When a Si atom (in C2H6ClSi; bonded to 2 C and Cl, and to Si of the surface) of reacted SiMe2Cl2 (split into C2H6ClSi (on Si and Ti) and Cl (on Ti)) on bare, unpassivated (001) surface of the C54 polymorph of TiSi<sub>2</sub> (at a coverage of 0.64/nm²) is calculated with r2SCAN ΔSCF on r2SCAN+rVV10 geometries (remark: not checked against measurements; the thin slab distorts; the surface is metastable, as it has a lower form; other products may be lower), the core-level Si 2p3/2 binding-energy shift (relative to Si bonded to 2 C and 2 Cl in gaseous SiMe2Cl2, after adding the adsorbate-free surface's work function) is -3.41 eV, the initial-state part of the Si 2p3/2 shift (relative to Si bonded to 2 C and 2 Cl in gaseous SiMe2Cl2, after adding the adsorbate-free surface's work function) is -0.72 eV and the final-state (screening) part of the Si 2p3/2 shift (relative to Si bonded to 2 C and 2 Cl in gaseous SiMe2Cl2, after adding the adsorbate-free surface's work function) is -2.69 eV.

We ran r²SCAN on interstitial F in MoSi2 in I4/mmm (most stable site, F next to 1 Si and 1 Mo) (remark: rough, from a coarse k-mesh) and found that its relaxation volume is 16.2 Å³.

We ran ωB97M-V/C-PCM//B3LYP-D4 on the reaction in which H<sub>2</sub>O<sub>2</sub> oxidizes the Si-Si bond of the silicon model cluster SiH<sub>2</sub>(SiH<sub>3</sub>)-SiH<sub>3</sub> in water (1 M etchant, +2 explicit H2O, multi-step oxidation) (remark: this method missed its lab check; the change with temperature is unreliable) and found that its log10 of the Eyring rate per bond in s⁻¹ (80 °C, 1 mol/L of etchant) is -7.4.

We ran DD-r2SCAN on interstitial C in zinc-blende GaAs in F-43m (net spin 2 μB at charge 0 and 1 μB at charge -1) (remark: the spin is unsure; one vibration describes it poorly; such barriers missed their lab check, and real ones can be far lower) and found that its classical capture barrier from the configuration-coordinate curves (electron capture at charge 0) is 0.03 eV and its Marcus capture barrier (electron capture at charge 0) is 0.01 eV.

When an N atom (in NH2; bonded to 2 H, and to 3 Ti of the surface) of the adsorbed product of the step NH3 → NH2* + H* (NH3 dissociates at a bond to H) on bare Ti(0001) (coverage 0.84 per nm²) is calculated with RPBE ΔSCF on r2SCAN+rVV10 geometries (remark: its lab check passed, but had no case like this; the product may have lower forms), the core-level N 1s binding energy (from the Fermi level, calibrated to one measured line) is 398.45 eV.

We ran r2SCAN on HSE06 geometries on F on O's site in ZrSiO4 in I41/amd (charge 0, spin 1/2, about Cs symmetry, nucleus: Zr with 8 O at 2.12 to 2.31 Å, 3.63 Å from the atom with the most spin) (remark: hardly checked against measurements for such a metal; this charge is never the stable one; the orbital term is left out, and may be large; the isotropic part lacks core polarization; in a test radical the isotropic part was over 25% off the all-electron value) and found that its axial ⁹¹Zr hyperfine coupling b (A∥ = a + 2b) is -0.62 MHz.

When the reaction Al(CH3)2F* → Al(CH3)F* + CH3* on Pt(111) is calculated with optB88-vdW//rev-vdW-DF2 (remark: the same calculation in rev-vdW-DF2 missed its lab check; a bond is so stretched that an adsorbate may be little more than its pieces; further bonds break past the saddle), the activation barrier from the adsorbed reactant is 0.05 eV.

When an Pt atom occupying an W site in amorphous W<sub>50</sub>Si<sub>20</sub>N<sub>30</sub> (site-averaged) is calculated with PBEsol on r2SCAN geometries (remark: not checked against measurements; a learned potential made the glass; only 2 sites gave a value; sites were chosen for an easy hop of the host's atom), the binding energy to a neighbouring W vacancy (positive if they attract) is 0.18 eV and the activation energy of the vacancy hop relative to W's own (barrier difference less binding) is -1.28 eV.